[r²SCAN] Al2BiSbO8 (Cmmm), neutral Al vacancy, 24-atom cell: mean radial shift ⟨Δr⟩ of the defect's first neighbours (negative if inward) = 0.126 Å, displacement d_max of the most displaced host atom = 0.243 Å
[r²SCAN] MgPd3O6 (Cmmm), Vac_Mg⁰ defect, 40-atom cell: mean radial shift ⟨Δr⟩ of the defect's first neighbours (negative if inward) = 0.109 Å, displacement d_max of the most displaced host atom = 0.148 Å